Within DFT (PBEsol), triclinic Zn$_4$SeS$_3$F$_4$ [No. 1] is found to have an incompressibility of 16 GPa.
orthorhombic CuCo [No. 38] was studied in r2SCAN meta-GGA, where its magnetic moment equals 0.93 μ_B/atom.